Simulation summary

Calculations on an O atom (bonded to 3 In and 1 Ga; 2.92 Å from the defect) at an O vacancy (charge +2; the missing O was bonded to 2 In and 1 Ga; nearest metals In at 2.2 Å, Ga at 2.9 Å, Zn at 3.2 Å, In at 3.4 Å and Ga at 3.8 Å) in a-InGaZnO (In:Ga:Zn = 2:1:1) with r2SCAN (remark: not checked against measurements; a learned potential made the glass; without the cell's charged background, about 0.2 eV higher per unit of positive charge; with the core hole its sign may differ) yield an initial-state O 1s binding-energy shift (relative to its element's mean in the defect-free film) of 0.43 eV and an initial-state O 1s binding-energy shift (relative to the same atom without the defect) of 0.04 eV.